Computed values

Compound  Symmetry  System  Functional  Remark  Result
Pd2AuInSn  P3m1  -  MACE-MPA-0 (machine-learned potential)  -  isotropic shear modulus μ (Hill approximation) 23.41 GPa; polycrystalline Young's modulus (Hill) 64.42 GPa; elastic constant C11 118.2 GPa; elastic constant C12 77.37 GPa; elastic constant C13 57.37 GPa; elastic constant C33 158.9 GPa
alpha-vanadia  Pmmn  +1.5% uniaxial strain along [010]  HSE06  doubtful: it relaxed to a cell whose proportions differ from the given one's by over 8%  lowest zone-center optical phonon frequency (negative if imaginary) 59.39 cm^-1
Rb₂KAlF₆  P3̄m1  -  mBEEF  -  electron effective mass 0.77 mₑ
Ca₄AsTe₂Cl  I4/mmm  -  r2SCAN50  -  calculated minimum vertical band gap 4.579 eV